DFT results

- Ba2TiSnO6 (space group P4/mmm), +1% uniaxial strain along [001]: DFT (PBE) E$_{strained}$ − E$_{unstrained}$ 0.840 meV/atom, σ (uniaxial, tension positive) 2.011 GPa
- PtZrS$_{2}$Se$_{2}$ (space group #156), +1.5% shear, axes [0001] and [1-100]: PBE+D3(BJ) E$_{strained}$ − E$_{unstrained}$ 0.151 meV/atom, shear stress τ 0.143 GPa